Calculated properties

Task: estimate the r2SCAN+rVV10 result for ZrIn₃ (112) [I4/mmm].
Answer: work function 3.99 eV

Task: estimate the r2SCAN+rVV10 result for the (10-10) surface of hexagonal ReB2 [P63/mmc].
Answer: work function 4.82 eV